Calculations on Na(H3PO4)(HSO4) (P21, no. 4) with r2SCAN+rVV10 yield a calculated direct band gap of 6.53 eV. Calculations on ZnFeIrO6 (P-31c, no. 163) with r2SCAN+U yield a calculated direct band gap of 0.43 eV and a calculated E_gap with SO coupling of 0.25 eV. Calculations on Mg4P6N12Se (I-43m, no. 217) with r²SCAN yield a calculated direct band gap of 5.55 eV. Calculations on CaRuF6 (R-3) with r²SCAN yield a calculated direct band gap of 0.69 eV.